First-principles data

- bare (10$\bar{1}$0) face of AlN, C atom (bonded to 3 F and C; one of 2 alike) of intact adsorbed hexafluoroacetylacetone (enol), adsorption density 1.08 nm⁻²: r²SCAN+rVV10 (remark: at best metastable, as a reacted form is lower) shortest C–F bond length 1.31 angstrom, maximum C–F bond length 1.50 angstrom, d(C–C) 1.49 angstrom, height h above the top non-H atom of the adsorbate-free slab 2.9 angstrom